DFT results

wurtzite AlN (space group P63mc), Fe on Al's site, charge +1, 4 unpaired electrons, no free-carrier scattering, 1e20 defects/cm³, averaged over directions / PBEsol (partly with r2SCAN force constants) + T-matrix and Boltzmann transport (remark: the same calculation in r2SCAN missed its lab check on dopants that give free carriers; leaves out scattering by the defect's spin or reorientation; the force constants are rough; sensitive to a small gap between the defect's levels) / lattice thermal conductivity at 300 K (with only the defect's mass change) 209 W/(m K)
sapphire (Al2O3), silicon on the oxygen site (SiO), charge +4, Si relaxed off the site, like an interstitial beside a vacancy, no free-carrier scattering, 1e20 defects/cm³, averaged over directions / r2SCAN + T-matrix and Boltzmann transport (remark: this method missed its lab check on dopants that give free carriers; the defect's scattering is probably a little low) / lattice thermal conductivity at 300 K (with only the defect's force-constant change) 25.7 W/(m K)
3C-SiC, magnesium on the silicon site (MgSi), charge -2, no free-carrier scattering, 1e20 defects/cm³ / PBEsol (partly with r2SCAN force constants) + T-matrix and Boltzmann transport (remark: the same calculation in r2SCAN missed its lab check on dopants that give free carriers; may not be converged in the phonon mesh) / lattice thermal conductivity at 300 K (with only the defect's mass change) 474 W/(m K)
zinc indium gallium oxide ZnInGaO4 (space group R3m, no. 160), tantalum on the gallium site (TaGa), ordered model, charge +2, no free-carrier scattering, 1e20 defects/cm³, averaged over directions / PBEsol (partly with r2SCAN force constants) + T-matrix and Boltzmann transport (remark: the same calculation in r2SCAN missed its lab check on dopants that give free carriers; the defect's scattering is probably a little low; the real, disordered material conducts heat much less well) / lattice thermal conductivity at 300 K (free paths limited by boundaries to 20 nm) 4.64 W/(m K) / lattice thermal conductivity at 300 K (free paths limited by boundaries to 100 nm) 7.80 W/(m K) / lattice thermal conductivity at 300 K (free paths limited by boundaries to 1000 nm) 13.0 W/(m K)
beta-Si3N4, germanium on the silicon site (GeSi), neutral, averaged over directions / r2SCAN + T-matrix and Boltzmann transport (remark: this method missed its lab check; this method makes the pure crystal's conductivity far too high) / lattice thermal conductivity at 300 K (1e17 defects/cm³) 205 W/(m K) / lattice thermal conductivity at 300 K (1e18 defects/cm³) 202 W/(m K) / lattice thermal conductivity at 300 K (1e19 defects/cm³) 179 W/(m K) / lattice thermal conductivity at 300 K (1e20 defects/cm³) 107 W/(m K) / lattice thermal conductivity at 300 K (1e21 defects/cm³) 44.2 W/(m K)
cassiterite (SnO2), zinc on the tin site (ZnSn), charge -2, no free-carrier scattering, 1e20 defects/cm³, averaged over directions / PBEsol (partly with r2SCAN force constants) + T-matrix and Boltzmann transport (remark: the same calculation in r2SCAN missed its lab check on dopants that give free carriers; the change in the bonds probably reaches beyond the atoms calculated) / lattice thermal conductivity at 300 K (with only the defect's mass change) 35.6 W/(m K)
bixbyite In2O3 (space group Ia-3, no. 206), lithium on the indium site (LiIn), C2-symmetric In site, charge -2, no free-carrier scattering, 1e20 defects/cm³ / r2SCAN + T-matrix and Boltzmann transport (remark: this method missed its lab check on dopants that give free carriers; the change in the bonds probably reaches beyond the atoms calculated; rough, as an atom is too loosely held to be harmonic) / lattice thermal conductivity at 300 K (with only the defect's mass change) 12.8 W/(m K)
zinc-blende AlP (space group F-43m, no. 216), fluorine on the phosphorus site (FP), neutral, F relaxed off the site, like an interstitial beside a vacancy / PBEsol (partly with r2SCAN force constants) + T-matrix and Boltzmann transport (remark: the same calculation in r2SCAN missed its lab check) / lattice thermal conductivity at 300 K (1e17 defects/cm³) 82.4 W/(m K) / lattice thermal conductivity at 300 K (1e18 defects/cm³) 80.2 W/(m K) / lattice thermal conductivity at 300 K (1e19 defects/cm³) 66.2 W/(m K) / lattice thermal conductivity at 300 K (1e20 defects/cm³) 34.8 W/(m K) / lattice thermal conductivity at 300 K (1e21 defects/cm³) 13.0 W/(m K)
β-Ga2O3 (space group C2/m), interstitial F, charge -1, no free-carrier scattering, averaged over directions / HSE06 (partly with r2SCAN force constants) + T-matrix and Boltzmann transport (remark: the same calculation in r2SCAN missed its lab check on dopants that give free carriers; the defect's scattering is probably a little low) / lattice thermal conductivity at 300 K (1e17 defects/cm³) 16.2 W/(m K) / lattice thermal conductivity at 300 K (1e18 defects/cm³) 16.2 W/(m K) / lattice thermal conductivity at 300 K (1e19 defects/cm³) 16.0 W/(m K) / lattice thermal conductivity at 300 K (1e20 defects/cm³) 14.3 W/(m K) / lattice thermal conductivity at 300 K (1e21 defects/cm³) 9.03 W/(m K)
zinc-blende BP, magnesium on the boron site (MgB), charge -1, no free-carrier scattering, 1e20 defects/cm³ / HSE06 (partly with r2SCAN force constants) + T-matrix and Boltzmann transport (remark: the same calculation in r2SCAN missed its lab check on dopants that give free carriers) / lattice thermal conductivity at 300 K (free paths limited by boundaries to 20 nm) 26.2 W/(m K) / lattice thermal conductivity at 300 K (free paths limited by boundaries to 100 nm) 55.8 W/(m K) / lattice thermal conductivity at 300 K (free paths limited by boundaries to 1000 nm) 94.5 W/(m K)
monoclinic HfO2, fluorine on the oxygen site (FO), threefold O site, charge -1, no free-carrier scattering, 1e20 defects/cm³, averaged over directions / r2SCAN + T-matrix and Boltzmann transport (remark: this method missed its lab check on dopants that give free carriers; the change in the bonds probably reaches beyond the atoms calculated; the host's anharmonic force constants fit less well than usual; sensitive to a small gap between the defect's levels) / lattice thermal conductivity at 300 K (with only the defect's mass change) 13.0 W/(m K)
zinc-blende GeSi, selenium on the germanium site (SeGe), ordered model, charge +2, no free-carrier scattering / HSE06 (partly with r2SCAN force constants) + T-matrix and Boltzmann transport (remark: the same calculation in r2SCAN missed its lab check on dopants that give free carriers; from a small supercell, whose images affect the defect strongly; the real, disordered material conducts heat much less well) / lattice thermal conductivity at 300 K (1e17 defects/cm³) 133 W/(m K) / lattice thermal conductivity at 300 K (1e18 defects/cm³) 132 W/(m K) / lattice thermal conductivity at 300 K (1e19 defects/cm³) 128 W/(m K) / lattice thermal conductivity at 300 K (1e20 defects/cm³) 100 W/(m K) / lattice thermal conductivity at 300 K (1e21 defects/cm³) 45.6 W/(m K)